crystal & case & functional & remark & result \\
\hline
amorphous In-Ga-Zn-O (In:Ga:Zn = 1:3:6) & Zn atom (bonded to 4 O; 3.63 Å from the defect) at interstitial H (charge -1; as H on metal; nearest metals Ga at 1.6 Å, Ga at 2.3 Å, Zn at 2.6 Å, Zn at 3.1 Å and Zn at 3.3 Å) & r²SCAN & not checked against measurements; a learned potential made the glass; usually not the lowest form at this charge; without the cell's charged background, about 0.2 eV higher per unit of positive charge; with the core hole its sign may differ & Zn 1s BE shift (initial state only) vs. mean Zn BE of the defect-free film -0.67 eV; defect-induced initial-state shift in the Zn 1s binding energy of the same atom -0.15 eV \\
slab model of the orthorhombic Pca21 HfO$_{2}$ (001) surface (free-standing, 6 cation layers) & polar axis c, with 1 × (3 O replaced by 2 N) on each face per 26 Å² cell, faces named by its polarization as cut & r2SCAN+rVV10 & not checked against measurements; the film left that phase as it relaxed, and what it became depends on the search & distance between cation planes 1 and 2, counting from the positively polarised side 2.421 Å; distance between cation planes 2 and 3, counting from the positively polarised side 2.598 Å; distance between cation planes 3 and 4, counting from the positively polarised side 2.615 Å; distance between cation planes 4 and 5, counting from the positively polarised side 2.588 Å; distance between cation planes 5 and 6, counting from the positively polarised side 2.237 Å \\
Ge-H scission by H2O (aq., Ge(SiH$_{3}$)$_{2}$F-H cluster for SiGe) & extra explicit H2O: 3, medium: pure water, mechanism: associative & ωB97M-V/C-PCM//B3LYP-D4 & this method missed its lab check; the change with temperature is unreliable; ωB97M-V's barriers for Ge and SiGe are far above those from measured etch rates & log10 of the per-bond transition state theory rate in s⁻¹ at 80 °C in pure H2O -9.9; log10 of the per-bond transition state theory rate in s⁻¹ at 160 °C in pure H2O -7.2 \\
the gas-phase dissociation Al2Me6 → AlMe3 + AlMe3 & - & r2SCAN-D4//ωB97X-D3(BJ) & not checked against measurements & BDE(0 K) 0.97 eV \\
surface step C$_{2}$H$_{5}$* + O* → C$_{2}$H$_{4}$* + OH* on the (111) face of platinum & - & RPBE//rev-vdW-DF2 & not checked against measurements & surface reaction energy ΔE, each adsorbate in its own cell -0.16 eV \\
bare Mo(110) & ordered monolayer of the phosphonic acid C6H6F9O3P (R-PO(OH)2 → RPO3H* + ½ H2, R = 1H,1H,2H,2H-perfluorohexyl), 2.86 molecules per nm², 1 per cell & rev-vdW-DF2 & this kind of calculation missed its lab check; such changes were mostly too negative & ΔΦ -0.79 eV \\
the aqueous cleavage of the Ga-N bond of [Ga(OH)3-NH2]⁻ (a cluster model of GaN in an alkali) by H2O2 (keeping its O-O bond) & 3 further explicit waters, etchant at 1 mol/L, a path on which the metal first binds the new group & ωB97M-V/C-PCM//B3LYP-D4 & this method missed its lab check; the metal has fewer neighbors than in many solids, so may react far more easily than its film; the metal may hold too few waters; ωB97M-V's barriers on metals are below measured ones & activation free energy at 25 °C (largest rise from the reactants or any earlier minimum) 35.1 kJ mol⁻¹; decadic logarithm of the Eyring–Polanyi rate per bond in s⁻¹ at 25 °C with etchant at 1 mol dm⁻³ 6.7 \\
gaseous RhCp(CO)(CNMe) & name: carbonyl(cyclopentadienyl)(methyl isocyanide)rhodium & binary-encounter-Bethe (BEB) theory on Hartree-Fock orbitals with an ωB97M-V threshold & not checked against measurements; Hartree-Fock's electronic state may differ from DFT's & total electron impact ionisation cross-section at 50 eV 23.3 Å²; total electron impact ionisation cross-section at 70 eV 25.0 Å²; total electron impact ionisation cross-section at 100 eV 24.7 Å²; total electron impact ionisation cross-section at 200 eV 20.1 Å²; total electron impact ionisation cross-section at 500 eV 12.0 Å²; total electron impact ionisation cross-section at 1000 eV 7.36 Å² \\
isolated neutral Al–Pt atom pair & lowest state identified, spin-unrestricted SCF & scalar-relativistic r2SCAN & - & difference between the numbers of majority- and minority-spin electrons at 0.6 Å 3; difference between the numbers of majority- and minority-spin electrons at 0.7 Å 3; difference between the numbers of majority- and minority-spin electrons at 0.8 Å 3; difference between the numbers of majority- and minority-spin electrons at 0.9 Å 3; difference between the numbers of majority- and minority-spin electrons at 1 Å 3; difference between the numbers of majority- and minority-spin electrons at 1.1 Å 1 \\
tetragonal (P42/nmc) Hf0.5Zr0.5O2 with S on 6.25% of the anion sites & fully relaxed, single Hf$_{16}$Zr$_{16}$O$_{60}$S$_{4}$ SQS & r2SCAN+rVV10 & the tetragonal cell is distorted, and is tetragonal only on average & effective coordination number of hafnium 6.2; mean interatomic distance from Hf to its bonded neighbors 2.132 Å; effective coordination number of zirconium 6.1; mean interatomic distance from Zr to its bonded neighbors 2.153 Å; effective coordination number of oxygen 3.3; mean interatomic distance from O to its bonded neighbors 2.139 Å \\
clean TiN(100) surface & reaction Hf(NEtMe)4 → C12H31HfN4* + H* (by C-H scission, with the H going to the surface's N; Hf(NEtMe)4 = tetrakis(ethylmethylamido)hafnium), 1.16 nm² supercell & RPBE//r2SCAN+rVV10 & not checked against measurements & final-state energy with products adsorbed, relative to reactants at infinite separation 2.79 eV \\
Co-doped tetragonal (P42/nmc) HfO$_{2}$ with Co on 9.38% of cation sites and compensating vacancies on 4.69% of O sites & fully relaxed, single Hf$_{29}$Co$_{3}$O$_{61}$ SQS & GGA-PBEsol & the same calculation in r2SCAN+rVV10 missed its lab check; the tetragonal cell is distorted, and is tetragonal only on average & energy difference from the polar Pca2_1 phase, E − E(Pca2_1) -30.2 meV per formula unit \\
gaseous AlCl2(StBu) & name: (tert-butanethiolato)dichloroaluminium & binary-encounter-Bethe (BEB) theory on Hartree-Fock orbitals with an ωB97M-V threshold & not checked against measurements & total electron impact ionisation cross-section at 10 eV 0.105 Å²; total electron impact ionisation cross-section at 12 eV 0.587 Å²; total electron impact ionisation cross-section at 15 eV 2.64 Å²; total electron impact ionisation cross-section at 20 eV 7.88 Å²; total electron impact ionisation cross-section at 30 eV 15.2 Å²; total electron impact ionisation cross-section at 50 eV 21.1 Å² \\
the gas-phase dissociative electron attachment e⁻ + BiI2 → BiI⁻ + I & - & PBE0-D3(BJ)//ωB97X-D3(BJ) & not checked against measurements; a ground state's spin is unsure & reaction threshold energy from thermochemistry at 0 K 0.06 eV \\
Rh(111) + 9.1 F nm⁻² (terrace) & etch step *RhF3 + *F → RhF4(g) (the Rh is an adatom, and takes F from the terrace), 0.99 nm² surface cell & r2SCAN+rVV10 & not checked against measurements; its electronic state is in doubt; r2SCAN+rVV10's magnetism here may be an artefact & ΔE$_{rxn}$ (to adsorbed products) -0.78 eV \\
HF on clean GaN(10$\bar{1}$0) & coverage 1.01 per nm², reacted: split into F (on Ga) and H (on N), 1 F-H bond opened & HSE06-D3//r2SCAN+rVV10 & not checked against measurements & reactive adsorption energy from the gas (negative if exothermic) -2.75 eV \\